Simulation summary

With r²SCAN+rVV10, we obtain for Ba2IrGe (R3m) a formation energy of -0.49 eV atom⁻¹. With r²SCAN+rVV10, we obtain for monoclinic MnNi$_2$Te$_3$ (P2$_1$/m) a formation energy of -0.28 eV atom⁻¹. With r²SCAN+U, we obtain for triclinic V$_3$Li$_4$OF$_{11}$ (P1) a formation energy of -3.12 eV atom⁻¹. With r²SCAN, we obtain for lacunar spinel V$_4$GaSe$_8$ (F$\bar{4}$3m) a formation energy of -0.92 eV atom⁻¹. Calculations on tetragonal CuCaF$_4$ (I4/mcm) with r²SCAN+U yield a formation energy of -3.09 eV atom⁻¹. With r²SCAN, we obtain for BaCe(PO4)2 (C2/m) a formation energy of -3.03 eV atom⁻¹. With r²SCAN, we obtain for rhombohedral MoSr$_3$O$_6$ (R$\bar{3}$) a formation energy of -2.85 eV atom⁻¹. With r²SCAN+rVV10, we obtain for ThSbTe (P4/nmm) a formation energy of -1.23 eV atom⁻¹. Calculations on BaSnSi3O9 (P-6c2) with r²SCANh yield a formation energy of -2.91 eV atom⁻¹. Calculations on KAgSe (P4/nmm) with r²SCAN yield a formation energy of -0.80 eV atom⁻¹. Calculations on orthorhombic ZrSrSe$_3$ (Pnma) with r²SCANh yield a formation energy of -1.93 eV atom⁻¹. With r²SCAN, we obtain for trigonal Zr$_3$CN$_2$ (P$\bar{3}$m1) a formation energy of -1.66 eV atom⁻¹. Calculations on orthorhombic AlNi$_2$Ho$_2$ (Immm) with r²SCAN yield a formation energy of -0.56 eV atom⁻¹. Calculations on orthorhombic SnAuMg$_4$ (Pnma) with r²SCAN yield a formation energy of -0.34 eV atom⁻¹. Calculations on MgNi2Sb (Fm-3m) with r²SCAN+rVV10 yield a formation energy of -0.21 eV atom⁻¹. Calculations on Cu2HgSiTe2Se2 (Fmm2) with r²SCAN yield a formation energy of -0.23 eV atom⁻¹.